PdAu3Sn6 (P3m1) by DFT-PBEsol → density of states within about 0.2 eV of the Fermi energy 0.422 states/eV per atom, isotropic shear modulus μ (Hill approximation) 19.46 GPa, isotropic Young's modulus in the Voigt–Reuss–Hill (VRH) scheme 54.27 GPa, single-crystal elastic constant C11 110.2 GPa, single-crystal elastic constant C12 77.38 GPa, single-crystal elastic constant C13 68.95 GPa
Ta2MoGa2 (P4/mbm) by DFT-PBEsol → density of states within about 0.2 eV of the Fermi energy 0.288 states/eV per atom, isotropic shear modulus μ (Hill approximation) 100.9 GPa, isotropic Young's modulus in the Voigt–Reuss–Hill (VRH) scheme 260.9 GPa, single-crystal elastic constant C11 293.9 GPa, single-crystal elastic constant C12 205.0 GPa, single-crystal elastic constant C13 147.1 GPa
HfMoAs (P-62m), (10-10) slab, t_film = 12.2 Å by DFT-r2SCAN → density of states within about 0.2 eV of the Fermi energy 0.540 states/eV per atom
HfTi7N4 (Imm2), (010) surface, 3.5 Å film by DFT-HSE06 → density of states within about 0.2 eV of the Fermi energy 0.670 states/eV per atom
LaPdGa (P-62m), (10-10) slab, t_film = 6.2 Å by DFT-r2SCAN (remark: doubtful) → density of states within about 0.2 eV of the Fermi energy 0.716 states/eV per atom
Ir2CoZn, slab model of the (100) surface, ≈9 Å thick, Co → Fe substitution at the outermost Co sites by DFT-PBEsol (remark: doubtful) → density of states within about 0.2 eV of the Fermi energy 1.081 states/eV per atom, spin polarisation in the vicinity of the Fermi level -16.45 %, maximum spin magnetic moment on a single atom 2.804 Bohr magnetons
CaMgAuIn (C2/m) by r2SCAN+SOC → density of states within about 0.2 eV of the Fermi energy 0.398 states/eV per atom
La4GeSb, slab model of the (001) surface, thickness ≈ 9 Å, indices referred to the ordered cell, As substituted for the outermost Sb by DFT-r2SCAN → density of states within about 0.2 eV of the Fermi energy 1.317 states/eV per atom
Hf2Ta2NbC5 (I4/mmm), (110) slab, t_film = 9.0 Å by optB88-vdW → density of states within about 0.2 eV of the Fermi energy 0.213 states/eV per atom
Sc2Pd2Sn (P4/mbm) by DFT-HSE06 → density of states within about 0.2 eV of the Fermi energy 0.375 states/eV per atom
NiV2Se4 (C2/m) by r2SCAN+rVV10 → density of states within about 0.2 eV of the Fermi energy 0.677 states/eV per atom
HfZr2MoC4 (R3m), (11-20) slab, t_film = 8.1 Å by DFT-PBEsol → density of states within about 0.2 eV of the Fermi energy 0.333 states/eV per atom
Mg3ZnAl (C2/m), (001) slab, t_film = 8.3 Å by DFT-r2SCAN → density of states within about 0.2 eV of the Fermi energy 0.367 states/eV per atom
ZrNb3Al2C2 (P3m1) by r2SCAN+rVV10 → density of states within about 0.2 eV of the Fermi energy 0.382 states/eV per atom
Zr4N5 (C2/m), (001) slab, t_film = 20.4 Å by r2SCAN+rVV10 → density of states within about 0.2 eV of the Fermi energy 0.193 states/eV per atom
SrMg2Pt (R3m) by optB88-vdW → density of states within about 0.2 eV of the Fermi energy 0.528 states/eV per atom, average band velocity magnitude at EF 6.122 10⁵ m/s